First-principles data

[HSE06] c-silicon, Be_Si, charge -1, spin 1/2, about C3v symmetry, nucleus: Si with 1 Be at 2.20 Å and 3 Si at 2.35 to 2.37 Å, 3.65 Å from the atom with the most spin, mean of 3 alike (remark: probably depends on the cell's size; the isotropic part lacks core polarization): weakest principal silicon-29 hyperfine coupling = -2.46 MHz, ²⁹Si A-tensor principal component of second-largest magnitude = -2.77 MHz, largest-magnitude principal value of the ²⁹Si hyperfine tensor = -12.5 MHz